- adsorbate-free TiN(100), one impact of a neutral 25 eV Ar atom, incident along the normal, aimed at a point 0.1 Å from the highest Ti atom, on a line that passes 0.10 Å from Ti 0.2 Å below the top and 0.10 Å from N 2.2 Å below the top, slab at 0 K, depths below the host's highest atom, negative above it: r2SCAN molecular dynamics (remark: one trajectory, not a mean) slab kinetic energy at 46.1 fs 6.79 eV, slab kinetic energy at 63.2 fs 8.23 eV, slab kinetic energy at 81.1 fs 9.94 eV, slab kinetic energy at 97.6 fs 12.17 eV, slab kinetic energy at 114.8 fs 9.79 eV, slab kinetic energy at 131.7 fs 8.36 eV
- cassiterite (SnO2), substitutional fluorine on the oxygen site complexed with substitutional nitrogen on the oxygen site (FO–NO), charge +1, spin 1/2, about C2v symmetry, nucleus: F with 3 Sn at 2.16 to 2.24 Å, part of the defect, 2.66 Å from the atom with the most spin: PBEsol on HSE06 geometries local spin population from Voronoi analysis -0.002 electrons
- p(2×2) asymmetric-dimer reconstruction of clean Ge(100), N atom (in C6H18N3Sn; bonded to 2 C and Sn, and to Ge of the surface; one of 2 alike) of reacted Sn(NMe2)4 (split into C6H18N3Sn (on Ge) and C2H6N (on Ge)), coverage 0.78 per nm²: PBEsol ΔSCF on r2SCAN+rVV10 geometries (remark: its lab check passed, but had no case like this; other products may be lower) binding energy Eb of the nitrogen 1s level with respect to the vacuum level of the surface without adsorbates (calibrated to one measured line) 403.68 eV
- amorphous In-Zn-O with In:Zn = 2:1, O atom (bonded to 4 In; 2.72 Å from the defect) at interstitial H (charge -1; as H on metal; nearest metals In at 1.9 Å, In at 2.0 Å, In at 2.2 Å, In at 3.0 Å and Zn at 3.3 Å): HSE06 on r2SCAN geometries (remark: such values missed their lab check; a learned potential made the glass; usually not the lowest form at this charge; includes a lasting rearrangement of the glass) nuclear quadrupole coupling constant C_Q of ¹⁷O -1.65 MHz
- c-boron nitride, Cu-on-B substitution, net magnetization 2 μB (q = 0), 1 μB (q = -1), metastable geometry for q = 0: DD-r2SCAN (remark: the carrier changes its orbital on the way; such barriers missed their lab check, and real ones can be far lower) non-radiative hole-capture barrier by Marcus theory, starting from charge state -1 1.89 eV
- 4H-SiC [P63mc], Sc on Si's site next to Sc on Si's site, 4H polytype, charge -1, spin 1/2, on the quasi-cubic site of Si and the quasi-cubic site of Si, about C1 symmetry, nucleus: C with 4 Si at 1.87 to 1.90 Å, 2.85 Å from the atom with the most spin: r2SCAN on HSE06 geometries (remark: in a test radical the isotropic part was over 25% off the all-electron value) ¹³C isotropic hyperfine parameter a_iso 17.4 MHz, ¹³C anisotropic hyperfine parameter b (A∥ = a + 2b) 7.50 MHz
- the reaction AlH3I* + ZrI3* → ZrHI3* + AlH2I* on Al-terminated D023-ZrAl3(110): r2SCAN+rVV10//rev-vdW-DF2 (remark: this method puts whole depositions too far uphill) ΔE of reaction with adsorbates at infinite separation -0.74 eV
- amorphous InGaZnO_x (In/Ga/Zn molar ratio 4/1/1), O atom (bonded to 4 In; 3.05 Å from the defect) at interstitial H (charge -1; as a hydroxyl; nearest metals Ga at 2.4 Å, In at 2.7 Å, In at 2.7 Å, In at 2.9 Å and In at 3.1 Å): r²SCAN (remark: such values missed their lab check; a learned potential made the glass; metals trap two of the electrons, and in HSE06 such forms are almost never as stable as charge +1; includes a lasting rearrangement of the glass) nuclear quadrupole coupling constant C_Q of ¹⁷O 3.17 MHz, quadrupolar asymmetry parameter ηQ 0.34
- rutile TiO2 [P42/mnm], interstitial hydrogen complexed with interstitial hydrogen (H(i)–H(i)), charge 0, spin 1, about C1 symmetry, nucleus: Ti with 6 O at 1.99 to 2.04 Å, 7.49 Å from the atom with the most spin: HSE (remark: hardly checked against measurements for such a metal; much of the isotropic part may be the PAW potential's error; the orbital term is left out, and may be large) ⁴⁷Ti principal hyperfine coupling constant (smallest in magnitude) 5.56 MHz, ⁴⁷Ti hyperfine matrix eigenvalue with the second-largest absolute value 10.7 MHz, ⁴⁷Ti hyperfine matrix eigenvalue with the largest absolute value 27.9 MHz, core-polarization (CP) term of the ⁴⁷Ti contact hyperfine interaction 23.6 MHz
- dissociation of adsorbed H2O into adsorbed OH and H on CH2CHCH2-precovered Mo(321) (2.7 CH2CHCH2 per nm²), 1.11 nm² cell: harmonic transition-state theory on rev-vdW-DF2 (remark: this method missed its lab check on clean surfaces' barriers; the layer rearranges into a higher form than its reference, and a lower one may exist) log10(kf/s⁻¹) at 200 °C 11.9, log10(kf/s⁻¹) at 300 °C 12.0, log10(kf/s⁻¹) at 400 °C 12.0
- aqueous conversion of [Co(C10H13N2O8)(H2O)]⁻ (distorted octahedral, quartet, ligand bound by 2 amine N and 3 carboxyl O, protonated at carboxyl O) to [Co(C10H13N2O8)]⁻ (octahedral, quartet, ligand bound by 2 amine N and 4 carboxyl O, protonated at carboxyl O), balanced by liquid water; ligand, in any protonation state: ethylenediaminetetraacetate: PBE0-D3(BJ)/SMD//B3LYP-D4 with no outer waters (remark: not checked against measurements) change in standard Gibbs free energy at 25 °C -8.4 kJ mol⁻¹
- Hf0.5Zr0.5O2 (tetragonal, P42/nmc, (100) orientation) between the Ta-terminated (111) faces of two TaN electrodes shorted together, 8 cation planes thick, ordered alloy, clamped to the polar phase's lattice, pseudocubic indices, fourfold axis in the plane along the polar phase's long axis, rock-salt TaN strained to fit the film, abrupt single-domain model: LDA on r2SCAN+rVV10 geometries (remark: not checked against measurements; some inner layers became distorted; an electrode reconstructed; rough, as the potential in the film isn't linear) magnitude of E⊥ in the film 0.3 MV/cm
- Ti2CN [I41/amd], V on Ti's site, an ordered alloy: r²SCAN (remark: not checked against measurements) defect formation energy of dissolved V, chemical potentials fixed by bulk V and bulk Ti 1.33 eV
- Q³ α-cristobalite SiO2(101) surface (4.9 SiOH nm⁻²), band of the O-H stretch of OH bonded to Si (one mode per cell) at the reacting site after the step O-HfCl3* + MeNH2 → O-HfCl2(NHMe)* + HCl (earlier: HfCl4 binds at O-H and loses Cl as HCl), 1.6 nm² cell: rev-vdW-DF2 (remark: not checked against measurements; the product may have lower forms) infrared band strength per cell for out-of-plane polarisation 5.5 km/mol
- InGaZnO4 [P2/m], N on O's site next to Zn on Ga's site, with its cations ordered, on the O site with 2 Ga + 2 Zn neighbours at a mean 1.99 Å, net spin 2 μB at charge 0 and 1 μB at charge -1, in a metastable form at charge -1: r²SCAN (remark: one charge is never the lowest (negative U); the pair isn't bound at some charges; such values missed their lab check) structural relaxation energy of the q = 0 state from the atomic positions of the q = -1 state 0.52 eV, Huang–Rhys factor for lattice relaxation after the charge-state change -1 → 0, evaluated in charge state 0 12, effective phonon energy ħΩ in charge state 0, along the 0/-1 configuration coordinate 30 meV, structural relaxation energy of the q = -1 state from the atomic positions of the q = 0 state 0.60 eV, Huang–Rhys factor for lattice relaxation after the charge-state change 0 → -1, evaluated in charge state -1 14, effective phonon energy ħΩ in charge state -1, along the 0/-1 configuration coordinate 32 meV
- clean Au(111), ordered monolayer of the carboxylic acid C8H8O2 (R-COOH → RCOO* + ½ H2, R = benzyl): BEEF-vdW on rev-vdW-DF2 geometries (remark: not checked against measurements; without the herringbone reconstruction; a small difference, which magnifies errors) incremental reaction energy per added molecule (3.43 → 3.92 nm⁻², negative if exothermic) 1.9 eV, incremental reaction energy per added molecule (3.92 → 4.58 nm⁻², negative if exothermic) 0.0 eV
- Hf(NMe2)4 adsorbed on bare TaC(100), coverage 0.78 per nm², intact: rev-vdW-DF2 (remark: the same calculation in r2SCAN+rVV10 missed its lab check) E_slab+ads − E_slab − E_ads,free -3.17 eV
- aqueous etch step in which H2O cleaves the Si-Si bond of SiF3-Si(SiH3)2GeH3 (cluster model of SiGe), 3 further explicit waters, in pure water, associative path: LC-ωPBE-D3(BJ)/SMD//B3LYP-D4 (remark: this method missed its lab check) Gibbs free energy of the reactant complex relative to the separated reactants at 25 °C 25.6 kJ mol⁻¹, ΔG_TS1 referenced to the separate reactants (Si–O bond making and H transfer, T = 25 °C) 54.2 kJ mol⁻¹, free energy of the adduct intermediate relative to the isolated reactants at 25 °C 5.3 kJ mol⁻¹, relative Gibbs energy of TS2 at 25 °C (Si-Si bond cleavage and 2 H transfers, separated reactants = 0) 91.8 kJ mol⁻¹, free energy of the product complex with respect to the isolated reactants at 25 °C -70.0 kJ mol⁻¹
- monoclinic HfO2, substitutional carbon on the oxygen site complexed with substitutional tungsten on the hafnium site (CO–WHf), in its lowest form at each charge: HSE (remark: its two charges lie on unlike sites or axes; not checked against measurements) (−/2−) charge transition level above the VBM 5.00 eV, pressure coefficient of the (-1/-2) transition level relative to the valence band maximum 12 meV/GPa, pressure derivative of the (-1/-2) level depth below the conduction-band minimum -11 meV/GPa
- diffusion of the pair of substitutional Si and a vacancy on Ta sites along the (10-13) twin boundary in WC-type TaN: GGA-PBEsol (remark: not checked against measurements; not relaxed in its magnetic state) defect segregation energy with respect to bulk TaN (negative = bound) -3.41 eV
- amorphous MgSiO3 network, reaction Mg-O + NH3 → Mg-NH2 + H-O of one molecule with one Mg-O bond, at one 1.96 Å bond picked as typical, with the attacked Mg bonded to 4 O, and the leaving O to 1 Si and 3 Mg at angles of 90°, 95° and 156° to the bond, with the molecule beside it, before it reacts: r2SCAN+rVV10 (remark: a learned potential made the glass; other bonds change too) distance of the departing oxygen atom from the attacked magnesium atom 2.00 Å, Mg···N separation of the attacked centre and the guest molecule's N 2.44 Å, distance between the attacking molecule's nitrogen and the transferring hydrogen 1.03 Å, distance d(O–H) between the leaving and transferred atoms 1.60 Å
- H-passivated Si(100)-2×1 surface made up of H–Si–Si–H dimers, band of the antisymmetric C-H stretch of CH3 bonded to N (the lower in wavenumber of 2 such; 2 modes per cell) at the reacting site after the step Si-H* + Mo(NtBu)2(NMe2)2 → Si-Mo(NtBu)2(NMe2)* + HNMe2, 1.2 nm² cell: r2SCAN+rVV10 (remark: not checked against measurements; the product may have lower forms) infrared band strength per cell for out-of-plane polarisation 17 km/mol
- pristine MgO (100) facet, intact adsorbed GaEt3, coverage 0.71 per nm²: r2SCAN on r2SCAN+rVV10 geometries ΔVL on adsorption with respect to the adsorbate-free substrate 0.40 eV
- gaseous MnCp(CO)2(CNMe), name: dicarbonyl(cyclopentadienyl)(methyl isocyanide)manganese: binary-encounter-Bethe (BEB) theory on Hartree-Fock orbitals with an ωB97M-V threshold (remark: not checked against measurements; its ionization threshold is unsure) total ionisation cross section σ_ion for 50 eV electrons 22.7 Å², total ionisation cross section σ_ion for 70 eV electrons 24.9 Å², total ionisation cross section σ_ion for 100 eV electrons 25.1 Å², total ionisation cross section σ_ion for 200 eV electrons 21.0 Å², total ionisation cross section σ_ion for 500 eV electrons 12.9 Å², total ionisation cross section σ_ion for 1000 eV electrons 7.99 Å²
- Ag in place of one Ni atom 1.6 Å below the Ni/Si-terminated NiSi(010) surface, axes b < a < c: rev-vdW-DF2 (remark: this method missed its lab check on pure metals; metastable, as the impurity lies lower away from the site) ΔE for host + Ag(s) → host with Ag replacing one Ni + Ni(s, ferromagnetic) 2.20 eV, ΔE_seg (this site minus the equivalent site at 5.0 Å depth) -0.11 eV
- the aqueous equilibrium [Hg(C2H7NO)(H2O)3]²⁺ + C2H7NO ⇌ [Hg(C2H7NO)2]²⁺ + 3 H2O, ligand, in any protonation state: ethanolamine: ωB97M-V/SMD//B3LYP-D4 with 12 explicit outer waters (remark: this method missed its lab check; the method's mean absolute error on like measurements is 2.5 log units) log K for binding at 25 °C 8.8, ΔrG° at 25 °C -50.0 kJ mol⁻¹
- monoclinic ZrO2 [P21/c], Ca on Zr's site next to interstitial H, charge 0, spin 1/2, about C1 symmetry, nucleus: Zr with 7 O at 2.09 to 2.17 Å, 2.09 Å from the atom with the most spin: r2SCAN on HSE06 geometries (remark: this charge is never the stable one; the isotropic part lacks core polarization; in a test radical the isotropic part was over 25% off the all-electron value) ⁹¹Zr anisotropic hyperfine coupling constant b (A∥ = a + 2b) -0.69 MHz
- amorphous In-Zn-O with In:Zn = 1:1, O atom (bonded to 2 In and 2 Zn; 2.86 Å from the defect) at an O vacancy (charge 0; the missing O was bonded to 2 In and 2 Zn; nearest metals In at 1.4 Å, Zn at 1.7 Å, In at 2.6 Å, Zn at 2.7 Å and Zn at 3.0 Å): LAK on r2SCAN geometries (remark: such values missed their lab check; a learned potential made the glass; it may ionize in a larger cell) nuclear quadrupole coupling constant C_Q of ¹⁷O -1.67 MHz
- amorphous Ga-Zn-O with Ga:Zn = 1:1, O atom (bonded to 3 Ga; 2.85 Å from the defect) at an O vacancy holding one H (charge +1; as H on metal; the missing O was bonded to 2 Ga and 1 Zn; nearest metals Ga at 1.6 Å, Ga at 2.0 Å, Zn at 2.5 Å, Zn at 3.1 Å and Zn at 3.3 Å): r²SCAN (remark: such values missed their lab check; a learned potential made the glass) nuclear quadrupole coupling constant C_Q of ¹⁷O 6.14 MHz, quadrupolar asymmetry parameter ηQ 0.22
- Hf/W(110), single adatom at a close-packed step: r2SCAN+rVV10 (remark: the program warned about an electronic state; the slab's magnetism may be an artefact) energy at the lower step edge relative to the terrace -0.946 eV
- gas-phase silylation Cu(iPr-amd) + SiHCl3 → Cu(SiCl3) + HiPr-amd, HiPr-amd: N,N'-diisopropylacetamidine, iPr-amd: N,N'-diisopropylacetamidinate: transition-state theory with Eckart tunneling on ωB97M-V//ωB97X-D3(BJ) (remark: not checked against measurements; overstated, as the saddle lies below the reactants; the pair may be trapped as a complex) high-pressure-limit log₁₀(reaction efficiency per collision) at 100 °C -2.1, high-pressure-limit log₁₀(reaction efficiency per collision) at 200 °C -3.0, high-pressure-limit log₁₀(reaction efficiency per collision) at 300 °C -3.6, high-pressure-limit log₁₀(reaction efficiency per collision) at 400 °C -3.9
- Al2O3 on In3GaZn2O8 (both amorphous), O vacancy with added H and F (charge +2; 1.5 Å into the amorphous Al2O3 from the interface; nearest its centre are F at 1.2 Å, Al at 1.4 Å and O at 1.7 Å) in a stack: PBEsol on HSE06 geometries (remark: atoms' shifts narrowly missed their lab check; one small model of the interface; includes a wider rearrangement of the stack) defect-induced Al 2p BE shift in the initial-state approximation (one atom, 3.8 Å from the defect center) 0.68 eV, defect-induced Al 2p BE shift in the initial-state approximation (one atom, 4.0 Å from the defect center) 0.93 eV, defect-induced O 1s BE shift in the initial-state approximation (one atom, 4.0 Å from the defect center) 0.53 eV, defect-induced O 1s BE shift in the initial-state approximation (one atom, 4.3 Å from the defect center) 0.14 eV, defect-induced O 1s BE shift in the initial-state approximation (one atom, 4.4 Å from the defect center) 0.77 eV, defect-induced Al 2p BE shift in the initial-state approximation (one atom, 4.6 Å from the defect center) 0.88 eV